| crystal | space group | theory | result |
|---|---|---|---|
| Sc3Al5O12 | Ia-3d, No. 230 | r²SCAN | depth of the self-trapped hole's level 2.48 eV; hole self-trapping energy 0.82 eV; depth of the level of a hole self-trapped on O 2.48 eV |
| Mg7HgCd16S24 | Pm | r2SCANh | volume 24.5 Å³ per atom |